Task: estimate the r2SCAN+SOC result for ZnCd3SeTe3 (#160).
Answer: calculated band gap Eg 0.3 eV